DFT results

[r²SCAN] low-density a-InGaZnO4 (ρ = 4.75 g/cm³), O atom (bonded to 2 In and 1 Ga; 2.96 Å from the defect) at an O vacancy (charge +2; the missing O was bonded to 2 In and 1 Zn; nearest metals In at 2.5 Å, Zn at 2.6 Å, In at 2.7 Å, Ga at 3.3 Å and Ga at 3.6 Å) (remark: such values missed their lab check; a learned potential made the glass; the structure isn't a minimum in HSE06; includes a lasting rearrangement of the glass): C_Q(¹⁷O) = 5.07 MHz, ηQ = 0.36